Computed values

When Ca2RhZnO6 (C2/m) (at 2.5 GPa) is calculated with MGGAC, the maximum spin magnetic moment on a single atom is 1.534 Bohr magnetons.
When tetragonal double perovskite Sr2FeNbO6 is calculated with vdW-DF2 (remark: not the ground state), the maximum spin magnetic moment on a single atom is 4.031 Bohr magnetons.
When FeI3 (R-3) (constrained to the RuI3 lattice) is calculated with HSE06, the maximum spin magnetic moment on a single atom is 3.971 Bohr magnetons.
We ran HSE06 on Cu3GeO4 (I-42m) and found that its maximum spin magnetic moment on a single atom is 0.628 Bohr magnetons.
When CrSiO3 (Pmma) (spins parallel) is calculated with PBEsol+SOC, the maximum spin magnetic moment on a single atom is 3.578 Bohr magnetons and the highest atom-resolved orbital moment mL in absolute value is 0.014 Bohr magnetons.
We ran LDA on CdMnTe2 (Cm) ((001) plane strained biaxially by -2%) and found that its maximum spin magnetic moment on a single atom is 4.611 Bohr magnetons.
We ran HSE06 on Ba3Tb2O5Cl2 (I4/mmm) (ε_biax = +2.4% in the (110) plane, all other strains zero) and found that its maximum spin magnetic moment on a single atom is 5.861 Bohr magnetons.
When Ba2CoCuN (P4/mmm) (constrained to the Ba2CoAuN lattice) is calculated with LAK (remark: doubtful), the maximum spin magnetic moment on a single atom is 1.758 Bohr magnetons.